formula  system  method  remark  total number of ruptured back bonds in the cell
S-adsorbed Al(100) (θ = 0.8 S/nm², initially adsorbate-free surface)  1.27 nm^2 surface supercell  r²SCAN+rVV10  -  0
Cl-adsorbed Au(111) (θ = 13.7 Cl/nm², initially adsorbate-free surface)  0.87 nm^2 surface supercell  r²SCAN+rVV10  a rebuilt layer, which a real surface needn't reach  17